Calculations on (diisopropylamino)silane adsorbed on clean (110) facet of Mo (1.12 nm² cell) with optB88-vdW//r2SCAN+rVV10 (remark: not checked against measurements) yield an E_ads of the molecule (negative = bound) of -2.79 eV. Calculations on S₂F₁₀(g) + e⁻ → SF₅⁻(g) + SF₅(g) (parent molecule: disulfur decafluoride) with ωB97M-V//ωB97X-D3(BJ) (remark: not checked against measurements) yield a thermochemical threshold E_th(0 K) of -2.48 eV. Calculations on N on the Si site in β-silicon nitride (net spin 0 μB at charge -3 and 1 μB at charge -4, in a metastable form at charge -3) with DD-r2SCAN (remark: a lower electronic state was found; one charge is never the lowest (negative U); the same atoms are lower as another defect; an unsure charge correction; from an extrapolated curve; such values missed their lab check) yield a lattice relaxation energy in charge state -4, starting from the relaxed structure of charge state -3 of 4.02 eV. Calculations on an O atom (bonded to 1 H at 0.98 Å and 1 Ge at 1.73 Å with an angle of 116°; 1.9 Å into the amorphous GeO2 from the interface) in a stack of GeO₂/Ge(110) with HSE06 (remark: one small model of the interface) yield a net charge on O from ground-state IAO population analysis of -0.82 e. Calculations on In on the Al site at the 180° domain boundary on the (213̄0) plane in wurtzite AlN (an IDB* with a kink every 2½ cells, whose step moves those kinks, charge 0, one defect per 82 Å² of wall) with r2SCAN on r2SCAN+rVV10 geometries (remark: not checked against measurements) yield a defect-to-DW binding energy (positive means attraction) of 0.023 eV and a magnitude of the energy change of the defect from one domain to the other of 0.000 eV. With binary-encounter-Bethe (BEB) theory on Hartree-Fock orbitals with an ωB97M-V threshold, we obtain for gaseous GaMe2F (name: fluorodimethylgallium) (remark: not checked against measurements) an electron-impact TICS at 12 eV of 0.189 Å², an electron-impact TICS at 15 eV of 0.615 Å², an electron-impact TICS at 20 eV of 2.56 Å², an electron-impact TICS at 30 eV of 5.54 Å², an electron-impact TICS at 50 eV of 8.33 Å² and an electron-impact TICS at 70 eV of 9.17 Å². Calculations on interstitial Fe in GaAl7N8 (Cm) (an ordered alloy) with DD-RSH-CAM (remark: a lower state may be missing; this method missed its lab check on levels) yield an emission linewidth at room temperature for hole capture by the +1 charge state of 0.65 eV. With scalar-relativistic CCSD(T), we obtain for a single gas-phase pair of neutral H and Zr atoms (lowest electronic state found, relative to the separate atoms) (remark: not checked against measurements) an interaction energy at a separation of 0.6 Å of 64.67 eV, an interaction energy at a separation of 0.7 Å of 38.41 eV, an interaction energy at a separation of 0.8 Å of 23.21 eV, an interaction energy at a separation of 0.9 Å of 14.04 eV, an interaction energy at a separation of 1 Å of 8.239 eV and an interaction energy at a separation of 1.1 Å of 4.441 eV. Calculations on Sr on the Hf site in monoclinic hafnium oxide (net spin 1 μB at charge +1 and 0 μB at charge 0, in a metastable form at charge 0) with HSE06 (remark: such energies were too low in their lab check) yield a photon energy of vertical emission on electron capture at charge +1, if radiative of 3.54 eV. With r2SCAN on HSE06 geometries, we obtain for a vacant O site in zircon-type ZrSiO₄ (charge -1, spin 1/2, about Cs symmetry, nucleus: O with 1 Si at 1.68 Å and 2 Zr at 2.16 to 2.21 Å, 4.36 Å from the atom with the most spin) an e²qQ/h for ¹⁷O of -2.55 MHz and a Voronoi atomic spin population ρ of 0.001 electrons. With HSE06 on r2SCAN+rVV10 geometries, we obtain for an unsupported ultrathin film of rutile-phase TiO₂ (P42/mnm) consisting of 6 cation planes parallel to (100) (at +2% biaxial strain, bare) (remark: not checked against measurements; the k-mesh can miss a band edge) an EA (bulk band edge, mean of both faces) of 5.03 eV. With ωB97X-D3(BJ), we obtain for gaseous SnH3(NEt2)⁻ (doublet, anion of: (diethylamido)trihydridotin) (remark: the ion is at best metastable) a smallest tin–hydrogen internuclear separation (central atom to ligand) of 1.753 Å, a largest Sn–H separation between centre and ligand of 1.859 Å, a tin–nitrogen distance of 2.273 Å, a min ∠H-Sn-H of 95 degrees, a maximum bond angle θ(H-Sn-H) of 103 degrees and a smallest hydrogen–tin–nitrogen angle of 89 degrees.